crystal; case; theory; remark; Bader charge of the attacked Hf [e]; Bader charge of the leaving O [e]; Bader charge of the molecule's S [e]; Bader charge of the transferred H [e]
HfSiO₄ (amorphous); reaction Hf-O + H2S → Hf-SH + H-O of one molecule with one Hf-O bond, for one 2.06 Å Hf–O linkage taken as typical, its target Hf having 6 bonds to O and its leaving O bridging 3 Hf at 111° and 115° to the linkage, with the molecule at the site before reaction; r2SCAN+rVV10; "a learned potential made the glass; other bonds change too"; 2.66; -1.27; -0.10; 0.13